Computed values

Calculations on a neutral Pd vacancy in LaPdBi2 (C2/m) (32-atom cell) with PBEsol yield a density of states within about 0.4 eV of the Fermi level of 0.576 states/eV per atom. With PBEsol, we obtain for Co₃Pt₂Ni₃ (P4̄m2, #115) a density of states within about 0.4 eV of the Fermi level of 1.234 states/eV per atom, a spin polarisation near the Fermi level of -54.81 % and a largest spin moment on one atom of 1.812 μB. With MGGAC, we obtain for a neutral O vacancy (site 3 of 3) in Ba2LaTi2O7 (I4/mmm) (24-atom cell) a density of states within about 0.4 eV of the Fermi level of 0.369 states/eV per atom. Calculations on a neutral silver vacancy defect (next to 7 Ag and 6 Cu) in Ag₅Cu₆Al (Cm, #8) (36-atom cell) with r2SCAN yield a density of states within about 0.4 eV of the Fermi level of 0.275 states/eV per atom. Calculations on a neutral Nb vacancy in NbVRu2 (P4/mmm) (32-atom cell) with PBEsol yield a density of states within about 0.4 eV of the Fermi level of 0.976 states/eV per atom. Calculations on B2 RuAl with HSE06 yield a density of states within about 0.4 eV of the Fermi level of 0.622 states/eV per atom. Calculations on Rh₂AsSb (P2₁/c, #14) with mBEEF yield a density of states within about 0.4 eV of the Fermi level of 0.450 states/eV per atom. Calculations on ZrMoS₂Te₂ (P3m1, #156) with HSE06 yield a density of states within about 0.4 eV of the Fermi level of 0.206 states/eV per atom. Calculations on a boron substitutional on sulfur (site 3 of 3) in Pt₂S₃ (C2/m, #12) (1 in 18) with r2SCAN yield a density of states within about 0.4 eV of the Fermi level of 0.191 states/eV per atom. With PBEsol, we obtain for a lithium substitutional on silver in Au₄Ag (I4/mmm, #139) (1 in 5) a density of states within about 0.4 eV of the Fermi level of 0.249 states/eV per atom. With LDA, we obtain for a neutral gold-on-magnesium antisite in Mg₂Au₂Ag (P4/mbm, #127) (30-atom cell) a density of states within about 0.4 eV of the Fermi level of 0.294 states/eV per atom. Calculations on Mg₃PdAl₃Ge₂ (P6̄2m, #189) with LDA yield a density of states within about 0.4 eV of the Fermi level of 0.247 states/eV per atom. With r2SCAN+SOC, we obtain for a neutral tantalum vacancy defect in Ti₄TaC₄ (I4/m, #87) (36-atom cell) a density of states within about 0.4 eV of the Fermi level of 0.351 states/eV per atom. Calculations on a molybdenum substitutional on tungsten (next to 2 S and 4 Se) in W₃ReSSe₇ (P1, #1) (1 in 6) with optB88-vdW (remark: doubtful: the cells may differ in a second way, such as a distortion that only some of them made, so their differences needn't come from the stated change) yield a density of states within about 0.4 eV of the Fermi level of 0.186 states/eV per atom. Calculations on neutral oxygen in an interstitial position in Rh₃Pt (I4/mmm, #139) (32-atom cell) with r2SCAN+D3(BJ) yield a density of states within about 0.4 eV of the Fermi level of 1.344 states/eV per atom. Calculations on a vanadium substitutional on molybdenum (next to 4 Nb and 4 W) in Nb₃W₂Mo₄ (P3̄m1, #164) (1 in 16) with PBEsol yield a density of states within about 0.4 eV of the Fermi level of 0.548 states/eV per atom. With r2SCAN+SOC, we obtain for a neutral tin vacancy defect in V₃Sn (P4/mmm, #123) (32-atom cell) a density of states within about 0.4 eV of the Fermi level of 0.932 states/eV per atom. Calculations on an antimony substitutional on tin (site 1 of 2) in La₈Sn₅P (I4̄, #82) (1 in 10) with mBEEF yield a density of states within about 0.4 eV of the Fermi level of 0.727 states/eV per atom. Calculations on a neutral iron-on-iridium antisite (site 3 of 7) in Fe₃Ir₁₃ (Amm2, #38) (32-atom cell) with r2SCAN yield a density of states within about 0.4 eV of the Fermi level of 0.878 states/eV per atom, a spin polarisation near the Fermi level of 0.85 %, a net spin moment of the cell of 23.86 μB and a largest spin moment on one atom of 3.323 μB. With PBEsol, we obtain for a phosphorus substitutional on nitrogen in CrNbCN (P4/mmm, #123) (1 in 8) a density of states within about 0.4 eV of the Fermi level of 0.444 states/eV per atom, a net spin moment of the cell of 0.000 μB and a largest spin moment on one atom of 2.164 μB. Calculations on a neutral titanium vacancy defect (next to 6 N) in Ti₂W₄CN₅ (P3m1, #156) (48-atom cell) with r2SCAN+SOC yield a density of states within about 0.4 eV of the Fermi level of 0.415 states/eV per atom. With PBEsol, we obtain for a neutral scandium vacancy defect (site 3 of 3) in Sc₅Ag₄In (P4/mmm, #123) (40-atom cell) a density of states within about 0.4 eV of the Fermi level of 0.962 states/eV per atom. With rev-vdW-DF2, we obtain for a copper substitutional on zinc in Nb₆WZn (I4/mmm, #139) (1 in 4) a density of states within about 0.4 eV of the Fermi level of 0.999 states/eV per atom. Calculations on a neutral indium-on-scandium antisite (12-fold site) in Sc₃InO₂ (Pmmn, #59) (24-atom cell) with PBEsol yield a density of states within about 0.4 eV of the Fermi level of 0.344 states/eV per atom.